Calculated properties

formula, case, theory, remark, result
"OH- and NH-terminated β-Si3N4(0001) (6.0 OH/nm², 6.0 NH/nm²)", "tris(acetylacetonato)ruthenium adsorbed, 1.50 nm² surface unit cell", rev-vdW-DF2//r²SCAN+rVV10, "not checked against measurements; a lower, reacted state exists; the slab has a lower form", "molecular adsorption energy, E(surface + molecule) − E(surface) − E(molecule) -0.79 eV"
isolated neutral P–Au diatomic system, "lowest-lying state found, measured from the free-atom dissociation limit", scalar-relativistic Hartree-Fock, not checked against measurements, interaction energy at a separation of 2 Å 0.062 eV
alpha-GaN, "migration of the gold interstitial, path: the lowest for long-range travel within one plane, charge +1", DFT (PBEsol), not checked against measurements, "migration barrier 0.94 eV; migration volume (positive if pressure raises the barrier) 1.1 Å3; strain derivative of the migration barrier for biaxial strain in the (001) plane (tensile positive) -142 meV/%; min. dE_m/dε over orientations (uniaxial stress ∥ [100], tensile ε > 0) -93 meV/%; largest (most positive) strain coefficient of the migration energy among orientations, under uniaxial tension along [100] 39 meV/%"
gaseous HOCO, name: hydroxyformyl radical, ωB97X-D3(BJ), -, Hirshfeld group charge of OH 0.05 e; charge on the C atom from Hirshfeld population analysis (HPA) 0.17 e; charge from Hirshfeld population analysis on the O atom with no H attached -0.21 e; Hirshfeld spin population on the OH group 0.14; Hirshfeld N_α − N_β for the C atom 0.61; spin population from Hirshfeld analysis on the oxygen atom carrying no hydrogen 0.24